Simulation summary

MACE-MPA-0 (machine-learned potential) predicts that Ni5Cu3 (Cmmm) has a K_0 of 168 GPa.
GGA-PBEsol gives SnSe3 (P4/nmm) (remark: doubtful: it relaxed to a cell whose proportions differ from the given one's by over 8%) a K_0 of 48 GPa.
PET-OMat-S (machine-learned potential) predicts that Ru2Co5Ni3 (P3m1) has a K_0 of 200 GPa.
PET-MAD-S 1.6 (machine-learned potential) predicts that Zr3TaAl2C2 (P-3m1) has a K_0 of 133 GPa.
PET-MAD-S 1.6 (machine-learned potential) gives In4Ga2N3As3 (P-4m2) a K_0 of 91 GPa.
MACE-MPA-0 (machine-learned potential) gives La2PdHgSb2O2 (P-4m2) a K_0 of 74 GPa.
MACE-MPA-0 (machine-learned potential) predicts that Ta8Si (I4/mmm) (remark: doubtful: the cell is unstable against strain in DFT) has a K_0 of 210 GPa.
SevenNet-l3i5 (machine-learned potential) predicts that NaScS2 (P6_3/mmc) has a K_0 of 52 GPa.